RhSbS3, free-standing 2D crystal
functional: HSE06+SOC
conduction band minimum below the vacuum level: 4.50 eV

GaAl4P4As (space group Cm), (010) surface, 3.9 Å film
functional: TASK
conduction band minimum below the vacuum level: 3.13 eV

Sn3O4 (space group Pbam), (100) surface, 14.6 Å film
functional: HSE06
conduction band minimum below the vacuum level: 4.05 eV

BaAg2HfSe4(001) (space group I222), film 12.8 angstroms in thickness
functional: sX-LDA
conduction band minimum below the vacuum level: 3.90 eV